Calculated properties

With r²SCAN+rVV10, we obtain for B2H6 adsorbed on methylated amorphous SiO2 (a model of SiOCH), with 2.8 Si-CH3 and 1.4 OH per nm² (1.45 nm² cell) (remark: one patch of a glass that a learned potential made; the slab may have a lower form) a change in the cell's dipole moment on adsorption (positive if its positive end points outward) of -0.07 e Å, a zero-point correction to the adsorption energy of 0.03 eV and a harmonic entropy of adsorption (250 °C, 1 bar) of -121 J/(mol K).
With r²SCAN+rVV10, we obtain for tricarbonyl(cycloheptatriene)molybdenum adsorbed on β-Si3N4(0001) with 6.0 OH and 6.0 NH per nm² (1.50 nm² cell) (remark: the slab has a lower form) a change in the cell's dipole moment on adsorption (positive if its positive end points outward) of 0.73 e Å, a zero-point correction to the adsorption energy of 0.02 eV and a harmonic entropy of adsorption (250 °C, 1 bar) of -195 J/(mol K).